DFT-r2SCAN gives IrNb4Ti4 [I4/mmm, tetragonal] a lightness in the CIE L*a*b* color space of 82, a CIELAB a* of 1, a CIE 1976 b* coordinate of 4 and a chroma in the CIE L*a*b* colour space of 4.